Calculations on Sb_{Sn} in a sheet of HfSnS2Se2 (25% Sb-doped) with DFT (r2SCAN) yield a density of states within about 0.4 eV of the Fermi level of 0.106 states/eV per atom. With DFT-PBE, we obtain for layered hexagonal aluminum nitride a lattice constant a of 3.322 Å, a lattice constant c of 4.192 Å, a density of 3.398 g/cm³, a mean distance to the nearest neighbour of 1.918 Å and a shortest distance between two atoms of 1.918 Å. When AlN (phase not stated) is measured, the density is 3.26 g/cm³ (298 K, hexagonal).